{"compound": "(01-18)-oriented Li2La3Rh7 surface", "space_group": "R-3m, rhombohedral", "method": "r2SCAN meta-GGA", "workfunction [eV]": 3.12}
{"compound": "GaAs–33% AlAs solid solution with 10^17.53 cm⁻³ Be doping, grown at 600 °C (anion share 0.42)", "method": "VASP (PBEsol with hybrid band edges)", "base-10 logarithm of the hole concentration per cm³": 17.46, "E_A − E_V [eV]": 0.0363, "base-10 logarithm of the compensating charge per cubic centimeter": 12.27, "supersaturation expressed as a chemical potential difference [eV]": -0.438}
{"compound": "Zr2CoAg2", "space_group": "I4/mmm, tetragonal", "method": "r2SCAN meta-GGA", "mean atomic volume [A^3/atom]": 18.0}
{"compound": "BN", "space_group": "F-43m", "system": "(110) surface", "method": "HSE06, with the vacuum from r²SCAN+rVV10", "ionization energy I from DFT-HSE06 [eV]": 7.83, "electron affinity χ of the lowest-energy surface calculated with HSE06 [eV]": 2.00, "lab value": "BN (cubic, F-43m): electron affinity -0.3 eV"}